DFT (r2SCAN) gives AgPd<sub>5</sub>Fe<sub>4</sub> (space group P4/mmm, tetragonal) a plasma energy of 6.31 eV, an RMS Fermi velocity of 5.70 ×10⁵ m/s, a ρλ of 8.91 ×10⁻¹⁶ Ω m², a ħω_p,min of 5.80 eV, a maximum Drude plasma frequency of 6.56 eV and a ρ<sub>0λ</sub> along the best axis of 7.50 ×10⁻¹⁶ Ω m².
r2SCAN shifted to the HSE06 gap predicts that KEu(SO4)F (space group P-1) has a n (λ = 589 nm, E at 14° to a) of 1.60, a refractive index at 589 nm in a direction 45° from the b axis of 1.60 and a refractive index at 589 nm at 6° to the c axis of 1.63.
DFT (r2SCAN) predicts that InTi<sub>8</sub> (space group I4/mmm, tetragonal) has a volume-specific absorption cross-section σ<sub>abs</sub>/V of a small sphere in H₂O (400–700 nm) of 14 μm²/μm³ and a volume-specific absorption cross-section σ<sub>abs</sub>/V of a small sphere in H₂O (700–1350 nm) of 4.3 μm²/μm³.
r2SCAN+rVV10 predicts that LuSeCl (space group Pmmn, orthorhombic) has a nearest-neighbour Lu–Cl distance of 2.60 angstrom and a nearest-neighbour Lu–Se distance of 2.77 angstrom.
DFT (r2SCAN) gives Al<sub>3</sub>Ca<sub>2</sub>Ge (space group Pmm2, orthorhombic) a ΔE<sub>f</sub> of -0.39 eV/atom.
r2SCAN+rVV10 gives CdGdRbSe<sub>3</sub> (space group Cmcm, orthorhombic) a ΔE<sub>f</sub> of -1.56 eV/atom.
DFT (r2SCAN) gives Ga<sub>4</sub>Nb<sub>2</sub>Zr (space group I4/mmm, tetragonal) a V<sub>zz</sub> at the Zr nucleus of 7.94 ×10²¹ V/m², an electric field gradient asymmetry η at the zirconium nucleus of 0.00, an absolute value of the nuclear quadrupole coupling constant of zirconium of 33.8 MHz, a position of the highest-frequency peak in the zirconium NQR spectrum of 10.1 MHz, a V<sub>zz</sub> at the Nb nucleus of -8.88 ×10²¹ V/m² and an electric field gradient asymmetry η at the niobium nucleus of 0.00.
DFT (r2SCAN) predicts that ZrAg<sub>2</sub>F<sub>7</sub> (space group C2/c, monoclinic) (remark: elastically unstable) has an elastic tensor component C<sub>44</sub> of -0.3 GPa, an elastic tensor component C<sub>55</sub> of 26.9 GPa, an elastic tensor component C<sub>66</sub> of 25.6 GPa, an elastic tensor component C<sub>15</sub> of -2.8 GPa, an elastic tensor component C<sub>25</sub> of -6.4 GPa and an elastic tensor component C<sub>35</sub> of -25.9 GPa.